Computed values

r²SCAN with HSE06 band edges run on SrCF (C2/m), interstitial H finished: ZPL position for hole capture by a center of charge -1 = 3.05 eV, structural relaxation energy after a defect of charge -1 captures a hole = 2.32 eV
r²SCAN run on monoclinic Ba6Sr2Mg (C2/m), neutral Sr vacancy defect, strontium-rich environment (remark: ends as Mg on Sr's site beside a vacancy of Mg) finished: formation enthalpy = 0.7 eV
r²SCAN run on Rh3In2S2 shandite, (0001) face, top layer a half layer of In, then S finished: average surface stress (f_xx + f_yy)/2 (positive in tension) = 0.9 N/m
r²SCAN+rVV10 with HSE06 band edges run on rhombohedral ordered In0.5Al0.5As (R3m), In vacancy defect, Δμ at the growth limit of lowest defect ΔH_f (remark: further charges may be stable) finished: formation energy E_f of the defect with charge +3 for a Fermi level at the top of the valence band = 2.23 eV, formation energy E_f of the defect with charge +2 for a Fermi level at the top of the valence band = 2.69 eV, formation energy E_f of the defect with charge +1 for a Fermi level at the top of the valence band = 2.36 eV, formation energy E_f of the defect with charge 0 for a Fermi level at the top of the valence band = 3.14 eV, formation energy E_f of the defect with charge -1 for a Fermi level at the top of the valence band = 3.39 eV, formation energy E_f of the defect with charge -2 for a Fermi level at the top of the valence band = 3.88 eV
r²SCAN run on orthorhombic CaCo2Ga3 (Cmcm), (110) face, top layer Ga, then Ca finished: Co magnetic moment (topmost sites, within atomic spheres) = 1.42 μB
r²SCAN+rVV10 run on tetragonal SrSnP (P4/nmm), (100) face, top layer SrSnP, then SrSnP finished: work function = 3.6 eV
HSE run on monoclinic ZrO2 (P21/c), substitutional Ge on the Zr site next to substitutional Ge on the Zr site (remark: shallow levels aren't counted) finished: most positive stable charge state = 1 e, minimum stable defect charge q = -4 e
r²SCAN run on Y3Rh (Pnma), (001) surface, ending in Rh over Y finished: shift of the outer Rh atoms toward the vacuum, relative to the slab midplane = -0.48 Å
r²SCAN run on hexagonal Nb5Si3B (P63/mcm), (10-11) face, top layer NbSi, then NbSi and NbSi finished: work function = 3.9 eV
r²SCAN run on tetragonal Fe3NiAl4 (P4/mmm), (001) face, top layer Al, then Fe, Al, Fe, Al and Fe and, on the other side, top layer Ni, then Al finished: average surface energy = 2.65 J m-2, average tensile surface stress (τ_11 + τ_22)/2 = 2.6 N/m
r²SCAN+rVV10 run on tetragonal K2RuOsP2 (P-4m2) finished: Os–P nearest-neighbor distance = 2.32 Å, Ru–P nearest-neighbor distance = 2.32 Å, K–P nearest-neighbor distance = 3.31 Å
r²SCAN with HSE06 band edges run on hexagonal Cs3B6H12Se4Br (P63mc), H vacancy defect, 6c site at fractional coordinates (0.43, 0.57, 0.8), chemical potentials from the compound's predicted decomposition products finished: formation energy E_f of the defect with charge +1 for a Fermi level at the top of the valence band = -0.26 eV, formation energy E_f of the defect with charge 0 for a Fermi level at the top of the valence band = 1.87 eV, formation energy E_f of the defect with charge -1 for a Fermi level at the top of the valence band = 6.03 eV
r²SCAN on a learned potential's paths run on tetragonal LaRh2Zn2B (P4/mmm), v_B migration, path: the easiest that leads in all three directions finished: E_m (3D) = 3.79 eV
r²SCAN run on Ti2Fe2RhIrAl2 (P-4m2), (001) surface, ending in FeRh over TiAl and, on the other side, ending in TiAl over FeIr finished: average surface energy = 3.20 J m-2, average tensile surface stress (τ_11 + τ_22)/2 = 3.2 N/m
HSE run on tetragonal Ti2Pt2GaBi (I-42d), (101) face, top layer a half layer of Pt, then TiBi, from the bulk band edges finished: electron affinity χ = 3.4 eV
r²SCAN with HSE06 band edges run on trigonal SrCa2O3 (P-3m1), substitutional Li on the Ca site, Δμ at the growth limit of lowest defect ΔH_f (remark: further charges may be stable) finished: formation energy E_f of the defect with charge +1 for a Fermi level at the top of the valence band = 2.18 eV, formation energy E_f of the defect with charge 0 for a Fermi level at the top of the valence band = 1.67 eV, formation energy E_f of the defect with charge -1 for a Fermi level at the top of the valence band = 2.66 eV
r²SCAN run on Heusler Pd2MnAl, (100) face, top layer 2 Pd, then MnAl finished: work function = 4.7 eV
r²SCAN run on ZrW4O12 (I4/mmm) finished: magnetization M = 0.0 μB/atom
r²SCAN+rVV10 with HSE06 band edges run on hexagonal ordered W0.5Mo0.5Se2 (P-6m2), substitutional N on the Se site, Wyckoff site 2h, x = 1/3, y = 2/3, z = 0.13, optimal growth conditions for forming this defect finished: E_form (E_F at midgap) = 1.15 eV
r²SCAN with HSE06 band edges run on Ba3As2P4O16 (C2/c), N on O's site, site 8f at 0.16 0.43 0.34 finished: no. of unpaired e⁻ (charge +1) = 0.00, no. of unpaired e⁻ (charge 0) = 1, no. of unpaired e⁻ (charge -1) = 0.00
DD-RSH-CAM run on wurtzite BeSe (P63mc), interstitial Be (remark: further charges may be stable) finished: charge-state transition level (+2/+1) referenced to the VBM = 1.98 eV, charge-state transition level (+2/+1) under the CBM = 2.59 eV, charge-state transition level (+1/0) referenced to the VBM = 2.70 eV, charge-state transition level (+1/0) under the CBM = 1.87 eV, charge-state transition level (0/-2) referenced to the VBM = 3.82 eV, charge-state transition level (0/-2) under the CBM = 0.76 eV
r²SCAN run on hexagonal Ca2Co12P7 (P-6), (10-10) face, top layer CoP, then Co and, on the other side, top layer Co, then P and Ca finished: average surface energy = 1.71 J m-2, average tensile surface stress (τ_11 + τ_22)/2 = 0.8 N/m
r²SCAN run on Sc3IrGa5 (P-62m), (10-11) surface, ending in Ga over Sc finished: work function = 3.9 eV
r²SCAN with HSE06 band edges run on tetragonal SrZnPF (P4/nmm), F on the P site (remark: further charges may be stable) finished: FWHM at 300 K of the luminescence from electron capture by a centre of charge +2 = 0.45 eV